At the r2SCAN+rVV10 level, the etch step Cl(g) → Cl (on its neighbour Si), with none of the surface's bonds parted (the first reaction of Cl• near the Si-Si back bond of (*Ge)(*GeCl)(*Si)SiCl) on Si0.5Ge0.5(100)-(2×1) slab with every dimer atom bonded to a single Cl (1.22 nm² cell) (remark: its electronic state is in doubt; one random arrangement of the alloy; the etchant has already bound at the start; the saddle may be that of another motion) shows a Si-Cl distance at the transition state (a bond that the reaction forms) of 2.58 Å and a lower bound on the transition state's imaginary frequency of 78 cm-1.